First-principles data

formula, space group, case, method, remark, result
Co2 La1 P2 (100), "P4/nmm, No. 129", film thickness 8.0 Å, GGA-PBEsol, doubtful, density of states within about 0.2 eV of the Fermi level 0.591 states/eV per atom; largest spin moment on one atom 0.000 μB
Pb1 S2 Se1 Sn2 (001), "Cmc21, No. 36", film thickness 8.8 Å, HSE, -, calculated band gap 1.4 eV
eta-AuSn4 (010), "Ccce, No. 68", film thickness 17.6 Å, r2SCAN+rVV10+SOC, -, work function 4.2 eV
matlockite-type BaFCl, P4/nmm, "neutral F vacancy, 24-atom cell", r²SCAN, -, net spin moment of the cell 0.999 μB; largest spin moment on one atom 0.031 μB
Br4 Pt1 Tl2, "P4/mmm, No. 123", -, HSE, -, volume 36 Å³ per atom
Ir1 Pt1 Rh2 (110), "P4/mmm, No. 123", film thickness 3.8 Å, HSE, -, calculated band gap 0.0 eV
ordered Mg0.4Zn0.6Te (100), "I-4m2, No. 119", film thickness 6.6 Å, HSE12, -, ionization potential 5.9 eV
Al6 Cu1 Ni1 Pt2 (11-20), "P3m1, No. 156", film thickness 4.1 Å, HSE, doubtful: it includes the strain energy of another functional's geometry, surface energy 1.5 J/m²
C1 Hf1 N2 Zr2, "I4/mmm, No. 139", -, GGA-PBEsol, -, formation energy -1.6 eV per atom
Au2AgInSb, P3m1, "(11-20) surface, 4.3 Å film", HSE, doubtful, work function 4.4 eV
Eu1 Ge3 Pt1 (100), "I4mm, No. 107", film thickness 6.7 Å, HSE, -, work function 4.1 eV
TiVGe, P4/nmm, "(001) surface, 7.0 Å film", r2SCAN+SOC, -, work function 3.3 eV
HfTa2WSi2, Fmm2, -, r²SCAN, -, elastic Debye temperature 390.8 K
hexagonal elpasolite Cs2NaGaF6, -, -, BEEF-vdW, -, calculated widest gap near the Fermi level 6.658 eV; calculated gap between filled and empty levels 6.658 eV
Ag1 Ca2 Si3, "Fmmm, No. 69", "Sn substituting for Si (Sn(Si)) (site 2 of 2), 1 out of 12", r2SCAN+SOC, doubtful: it includes the strain energy of another functional's geometry, substitution energy 0.5 eV
L12 FePd3, -, "Sc substituting for Pd (Sc(Pd)), 1 out of 24", r²SCAN, -, density of states within about 0.4 eV of the Fermi level 0.721 states/eV per atom; spin polarisation near the Fermi level -49.40 %; net spin moment of the cell 33.68 μB; largest spin moment on one atom 3.494 μB
SrCaAg, C2/m, -, r2SCAN+D3(BJ), -, density of states within about 0.2 eV of the Fermi level 0.708 states/eV per atom
ordered MnFe2Mg0.5Zn0.5N, "I4/mmm, No. 139", -, OFR2, doubtful: it includes the strain energy of another functional's geometry, formation energy -0.2 eV per atom
In1 N2 S1 Ti4, "P-6m2, No. 187", "Cd substituting for In (Cd(In)), 1 out of 4", GGA-PBEsol, -, density of states within about 0.4 eV of the Fermi level 0.466 states/eV per atom
ZrTiSe2Te2, -, "neutral Te-on-Se antisite in a sheet, 36-atom cell", HSE12, -, calculated gap between filled and empty levels 0.055 eV
C1 Cr1 N1 W1, "P3m1, No. 156", -, r²SCAN, -, lattice constant a 2.816 Å; lattice constant c 5.404 Å
Cs1 F6 Hg1 Sc1, "P312, No. 149", -, WC, doubtful: it includes the strain energy of another functional's geometry, formation energy -2.9 eV per atom
In2 La1 Ni9 (100), "P4/mbm, No. 127", film thickness 4.1 Å, AM05, doubtful: it includes the strain energy of another functional's geometry, surface energy 2.2 J/m²
N3 Nb2, "Pnma, No. 62", -, GAM, -, density of states within about 0.4 eV of the Fermi level 0.304 states/eV per atom
ordered Ga0.5Al0.5Te, "P-6m2, No. 187", "Zn substituting for Ga (Zn(Ga)), 1 out of 8", HSE06+D3(BJ), doubtful, calculated widest gap near the Fermi level 0.743 eV; net spin moment of the cell 0.500 μB; largest spin moment on one atom 0.061 μB
ordered AlP0.5As0.5 (100), "Pca21, No. 29", film thickness 10.2 Å, sX-LDA, -, calculated smallest direct gap 1.862 eV
Y5Ir2, P-1, "Ru substituting for Ir, 1 in 8", HSE12, -, density of states within about 0.4 eV of the Fermi level 0.670 states/eV per atom
Au1 Cu1 Zr1, "P-6m2, No. 187", "Pd substituting for Au (Pd(Au)), 6.25% Pd-doped", HSE03, -, density of states within about 0.4 eV of the Fermi level 0.574 states/eV per atom
Ca3 N1 Sb1, "P63/mmc, No. 194", "Te substituting for Sb (Te(Sb)), 1 out of 6", r²SCAN, -, calculated widest gap near the Fermi level 1.008 eV; calculated gap between filled and empty levels 0.000 eV
Co6 Fe5 Ge1, "Immm, No. 71", "neutral vacancy on the Fe sublattice (V(Fe)) (site 1 of 3), calculated in a cell of 24 atoms", GGA-PBEsol, -, density of states within about 0.4 eV of the Fermi level 0.676 states/eV per atom; spin polarisation near the Fermi level -38.51 %; net spin moment of the cell 42.24 μB; largest spin moment on one atom 2.790 μB
Pd5Ag7, C2/m, "(100) surface, 19.3 Å film", SevenNet-0 (machine-learned potential), -, surface energy 1.2 J/m²
MnCo2Ga4, P4/mmm, "neutral B interstitial, 28-atom cell", r2SCAN+rVV10, "doubtful: the run may have ended in a false, metastable or unconverged electronic or spin state", spin polarisation near the Fermi level -1.39 %; net spin moment of the cell 2.563 μB